At the DFT-PBEsol level, PZT 50/50 (Pb₂ZrTiO₆) in Pmm2, #25 ((001) plane strained biaxially by +3%) (remark: doubtful: the cells may differ in a second way, such as a distortion that only some of them made, so their differences needn't come from the stated change) shows a m_e* of 0.93 mₑ. At the revTPSS level, Pb2BiNbO6 in Pmm2 shows a m_e* of 0.56 mₑ.